Computed values

At the rev-vdW-DF2 level, the O-transfer step from adsorbed CH₂C(O)CHC(CH₂)O to the Mo(111) surface, CH₂C(O)CHC(CH₂)O* → CH₂CCHC(CH₂)O* + O* (remark: not checked against measurements) shows a reaction energy (each species adsorbed separately) of -0.87 eV.
At the RPBE//rev-vdW-DF2 level, the surface reaction CH₃C(C)CH₃(ads) + O(ads) → CH₃C(C)CH₂(ads) + OH(ads) on Ru(0001) (remark: not checked against measurements) shows a reaction energy (each species adsorbed separately) of 0.63 eV.